Simulation summary

With r²SCAN, we obtain for ScBi5Ga2O2 (I4/mmm) an average DOS within approximately ±0.4 eV of the Fermi level of 0.513 states/eV per atom and a highest Gamma-point phonon wavenumber of the calculated cell of 544.9 cm^-1.
Calculations on rhombohedral BiAlCdTe (R3m) with r²SCAN yield a ΔEf of -0.28 eV per atom.
Calculations on monoclinic GaTaSeCl4 (C2) (-2% uniaxial strain along [100]) with r2SCAN+rVV10 yield a strain energy of 0.727 meV atom⁻¹ and a σ (uniaxial, tension positive) of -0.439 GPa.
With HSE06, we obtain for monoclinic AlIn2 (C2/m) (on the lattice of In2Sn) (remark: doubtful: it relaxed to a cell whose proportions differ from the given one's by over 8%) a calculated bandgap of 0.00 eV.